Calculated properties

Task: estimate the r2SCAN+rVV10 on r2SCAN geometries result for an extra Ag atom in amorphous Zn2SiO4 (charge -1, Fermi level at mid-gap, mean over cells' lowest sites) (remark: not checked against measurements; a learned potential made the glass).
Answer: solution energy (against bulk Ag) 2.54 eV and solution energy (against a free Ag atom) -0.63 eV